Simulation summary

Crystal & System & Theory & Remark & Result \\
\hline
vacant O site in amorphous In–Ga oxide (In:Ga = 1:1) & 30 sampled sites that can trap electrons, Fermi level at the conduction band minimum & HSE06 (relaxed in HSE06) & a learned potential made the glass; not checked against measurements & sites stable in the +2 charge state, as a share of all sites 77 %; sites stable in the 0 charge state, as a share of all sites 23 % \\
2H-filled V_O in a-InGaZnO$_4$ (cooled at 270 K/ps) & 8 sampled sites that can trap electrons, Fermi level at the conduction band minimum & HSE06 hybrid DFT & a learned potential made the glass; not checked against measurements & sites stable in the +2 charge state, as a share of all sites 100 % \\
O vacancy in amorphous In–Ga–Zn–O with a cation ratio In:Ga:Zn of 4:2:3 & 23 sampled sites that can trap electrons, Fermi level at the conduction band minimum & r2SCAN meta-GGA & a learned potential made the glass; not checked against measurements & sites stable in the +2 charge state, as a share of all sites 91 %; sites stable in the 0 charge state, as a share of all sites 9 % \\
O vacancy holding two H in amorphous In-Ga-Zn oxide (In:Ga:Zn = 4:1:1) & 7 sampled sites that can trap electrons, Fermi level at the conduction band minimum & HISS & a learned potential made the glass; not checked against measurements & sites stable in the +2 charge state, as a share of all sites 100 % \\
O vacancy holding two H in amorphous Ga-Zn oxide (Ga:Zn = 2:1) & 8 sampled sites that can trap electrons, Fermi level at the conduction band minimum & r2SCAN meta-GGA & a learned potential made the glass; not checked against measurements & sites stable in the +2 charge state, as a share of all sites 75 %; sites stable in the 0 charge state, as a share of all sites 25 % \\